At the PBEsol on HSE06 geometries level, a Ta substitutional on Hf neighboring a C substitutional on O in ordered Hf$_{0.5}$Zr$_{0.5}$O$_2$ (Pc) (polar orthorhombic phase, Hf and Zr in alternate (001) planes, charge 0, spin 1/2, on the O site with 2 Hf and 1 Zr at a mean 2.11 Å, about C1 symmetry, nucleus: Ta with 1 C at 1.97 Å and 6 O at 2.04 to 2.26 Å, part of the defect, 1.97 Å from the atom with the most spin) (remark: transition-metal guests' couplings missed their lab check; this charge is never the stable one; the orbital term is left out, and may be large; the isotropic part lacks core polarization) shows an A$_{dip}$(¹⁸¹Ta) (A∥ = A$_{iso}$ + 2A_dip) of -12.3 MHz. According to HSE06, a Ta substitutional on Hf in ferroelectric orthorhombic HfO$_2$ (charge -1, spin 1, about C1 symmetry, nucleus: Ta with 7 O at 2.12 to 2.31 Å, part of the defect and with the most spin) (remark: transition-metal guests' couplings missed their lab check; the electron may be partly the host's own; the orbital term is left out, and may be large; the isotropic part lacks core polarization; in a test radical the isotropic part was over 25% off the all-electron value) has an A$_{dip}$(¹⁸¹Ta) (A∥ = A$_{iso}$ + 2A_dip) of 16.1 MHz. At the DD-PBE0 on HSE06 geometries level, a Ta substitutional on Zr neighboring a Cl substitutional on O in monoclinic ZrO$_2$ (charge 0, spin 1, on the O site with 3 Zr at a mean 2.09 Å, about C1 symmetry, nucleus: Ta with 6 O at 2.10 to 2.22 Å and 1 Cl at 2.36 Å, part of the defect and with the most spin) (remark: transition-metal guests' couplings missed their lab check; the orbital term is left out, and may be large; the isotropic part lacks core polarization) shows an A$_{dip}$(¹⁸¹Ta) (A∥ = A$_{iso}$ + 2A_dip) of 19.2 MHz. According to r2SCAN on HSE06 geometries, a Ta substitutional on Al in sapphire (Al$_2$O$_3$) (charge -3, spin 1/2, about C1 symmetry, nucleus: Ta with 6 O at 2.10 to 2.24 Å, part of the defect and with the most spin) (remark: transition-metal guests' couplings missed their lab check; this charge is never the stable one; the orbital term is left out, and may be large; the isotropic part lacks core polarization; in a test radical the isotropic part was over 25% off the all-electron value) has an A$_{dip}$(¹⁸¹Ta) (A∥ = A$_{iso}$ + 2A_dip) of -44.0 MHz.